Simulation summary

crystal & space group & system & theory & work function [eV] \\
\hline
ScPtGaAl(0 1 0) surface & Cmc2_1, No. 36 & 9.7 Å slab & hybrid DFT (HSE06) & 3.46 \\
TiNbVIr & F-43m & (110) surface, 10.9 Å film & hybrid DFT (HSE06) & 4.51 \\
K2BF6(0 1 0) surface & Cm, No. 8 & 5.2 Å slab & r²SCAN+rVV10 & 6.99 \\
Ca2Pt2Ge & Fdd2 & (100) surface, 9.7 Å film & DFT (PBEsol) & 3.56 \\